First-principles data

Ir(111)/Pca2_1-Hf0.5Zr0.5O2(111)/Ir(111) junction in short circuit, 6 cation planes thick, ordered alloy, fcc Ir strained to fit the film, abrupt single-domain model, polarization counted from cubic fluorite, with 1/2 O removed for each outermost cation at its top interface, polarized away from the top interface, at the interface that the polarization points away from | r²SCAN+rVV10 (remark: not checked against measurements) | areal density of contacts from the film's Zr to the electrode's Ir 17.7 per nm² | shortest length of contacts from the film's Zr to the electrode's Ir 2.80 Å | mean length of contacts from the film's Zr to the electrode's Ir 3.24 Å
MFM capacitor at V = 0 (film: Pca21 Hf0.5Zr0.5O2 (001), both electrodes: IrO2 (100) with O termination), 8 cation planes thick, ordered alloy, rutile IrO2 strained to fit the film, abrupt single-domain model, polarization counted from cubic fluorite, with 1/2 O added and 1/2 H added for each outermost cation at its top interface, polarized toward the top interface, at the interface that the polarization points toward | r²SCAN+rVV10 (remark: not checked against measurements; the film reconstructed here) | areal density of contacts from the film's Zr to the electrode's Ir 6.3 per nm² | shortest length of contacts from the film's Zr to the electrode's Ir 2.95 Å | mean length of contacts from the film's Zr to the electrode's Ir 3.42 Å